Computed values

[r2SCAN+D3(BJ)] monoclinic W₂Nb₂Se₇Te (Pm), -3% biaxial strain in the (001) plane: V/N = 20.8 Å^3/atom
[GGA-PBEsol] gamma-TiAl (P4/mmm): V/N = 15.9 Å^3/atom
[DFT-LDA] rhombohedral La₂Ag₄PbGa (R3̄m): V/N = 21.5 Å^3/atom
[DFT-LDA] rhombohedral SnSi₁₁ (R3), +1.5% biaxial strain in the (0001) plane: V/N = 21.1 Å^3/atom
[RPBE] CoPt2Ni2Si4 (P3m1): V/N = 14.7 Å^3/atom
[GGA-PBE] trigonal SnSi₄C₅ (P3m1), at 3 GPa: V/N = 11.4 Å^3/atom
[PET-OMat-S (machine-learned potential)] perovskite TlMnF₃: V/N = 16.1 Å^3/atom
[PET-MAD-S 1.6 (machine-learned potential)] trigonal ZrSi₃C₂Ge₂ (P3m1): V/N = 14.9 Å^3/atom